First-principles data

reaction Al(CH3)3* → Al(CH3)2* + CH3* on Al-terminated θ-CuAl2(001) precovered with 1.6 hfac per nm², 1.83 nm² cell, hfac: hexafluoroacetylacetonate / rev-vdW-DF2 (remark: the barrier may be far too high, as the path may not begin at the reactant's lowest pose; the surface itself rearranges; the layer rearranges into a higher form than its reference, and a lower one may exist) / transition-state Al–C bond length for the bond being broken 2.92 Å / magnitude of the TS imaginary frequency with the slab atoms held fixed 47 cm-1 / q_ads(TS), net Bader charge -0.39 e / ΔZPE‡ (forward) 0.02 eV
the reaction Al(C2H5)2(Cp)* → Al(C2H5)(Cp)* + C2H5* on Al-terminated Al3Ti(110) / rev-vdW-DF2 (remark: the barrier may be far too high, as the path may not begin at the reactant's lowest pose; the saddle is mainly another motion than the bond's breaking) / transition-state Al–C bond length for the bond being broken 2.06 Å / magnitude of the TS imaginary frequency with the slab atoms held fixed 62 cm-1 / q_ads(TS), net Bader charge -0.25 e / ΔZPE‡ (forward) -0.02 eV
Al(CH3)Cl* dissociation into AlCl* and CH3* on the Al/Ni-terminated NiAl(110) surface / rev-vdW-DF2 / transition-state Al–C bond length for the bond being broken 2.99 Å / magnitude of the TS imaginary frequency with the slab atoms held fixed 76 cm-1 / q_ads(TS), net Bader charge 0.05 e / ΔZPE‡ (forward) -0.02 eV
Al-to-Sc ligand transfer on Al/Sc-terminated Al3Sc(111) (Al(CH3CH(CH2)CH3)3I* + ScI2* → Al(CH3CH(CH2)CH3)2I* + Sc(CH3CH(CH2)CH3)I2*) / rev-vdW-DF2 (remark: the saddle is only one stage's, and another may be higher; the barrier may be too low, as DFT didn't follow the whole path; DFT didn't follow the whole path) / transition-state Al–C bond length for the bond being broken 3.12 Å / r(C···Sc) of the newly forming bond in the transition structure 2.30 Å / magnitude of the TS imaginary frequency with the slab atoms held fixed 46 cm-1 / q_ads(TS), net Bader charge -0.57 e / ΔZPE‡ (forward) -0.04 eV
Al(CH3)3Cl* fragmentation step giving Al(CH3)2Cl* + CH3* on an Rh(111) slab / rev-vdW-DF2 (remark: an earlier saddle may be higher) / transition-state Al–C bond length for the bond being broken 2.89 Å / magnitude of the TS imaginary frequency with the slab atoms held fixed 35 cm-1 / q_ads(TS), net Bader charge -0.14 e / ΔZPE‡ (forward) -0.03 eV
the reaction Al(N(CH3)2)(C2H5)* → Al(N(CH3)2)* + C2H5* on Al-terminated γ-TiAl(110) / rev-vdW-DF2 / transition-state Al–C bond length for the bond being broken 2.83 Å / magnitude of the TS imaginary frequency with the slab atoms held fixed 32 cm-1 / q_ads(TS), net Bader charge -0.91 e / ΔZPE‡ (forward) -0.05 eV
reaction Al(EtCp)(CH3)2* → Al(CH3)2* + (EtCp)* on Al/Ir-terminated IrAl(110) / rev-vdW-DF2 / transition-state Al–C bond length for the bond being broken 2.88 Å / magnitude of the TS imaginary frequency with the slab atoms held fixed 36 cm-1 / q_ads(TS), net Bader charge -0.22 e / ΔZPE‡ (forward) -0.05 eV
reaction AlCpCl* → AlCl* + (Cp)* on Al-terminated Al3Ta(110) / rev-vdW-DF2 / transition-state Al–C bond length for the bond being broken 2.59 Å / magnitude of the TS imaginary frequency with the slab atoms held fixed 88 cm-1 / q_ads(TS), net Bader charge -0.64 e / ΔZPE‡ (forward) -0.03 eV
reaction Al(CH2CHCH2)(N(CH3)2)* → Al(N(CH3)2)* + CH2CHCH2* on Al/Co-terminated CoAl(110) / rev-vdW-DF2 / transition-state Al–C bond length for the bond being broken 3.28 Å / magnitude of the TS imaginary frequency with the slab atoms held fixed 57 cm-1 / q_ads(TS), net Bader charge -0.02 e / ΔZPE‡ (forward) -0.01 eV